Compound  Symmetry  Theory  Remark  Result
Ag2Ti3Ge3  Cmcm  r²SCAN  the magnetic order is undecided  largest atomic moment 0.17 μB; magnetisation 0.00 T; size of the spin polarisation at Fermi level 4 %; lead of parallel spins over the best other order 0.0 meV per magnetic atom
WNbS5  P1  r²SCAN+rVV10  -  largest atomic moment 0.60 μB; magnetisation 0.00 T; lead of parallel spins over the best other order -1 meV per magnetic atom